Compound & Symmetry & System & Method & Remark & Result \\
\hline
Sc2Co3Ga (10-10) & P63/mmc & 8.6 Å slab & r2SCAN+rVV10 & doubtful: it includes the strain energy of another functional's geometry & E_surf 2.13 J/m^2 \\
Fe5Pt4Pd & P2/m & (110) surface, 6.9 Å film & DFT-r2SCAN & - & magnetization M 1.83 Bohr magnetons per atom \\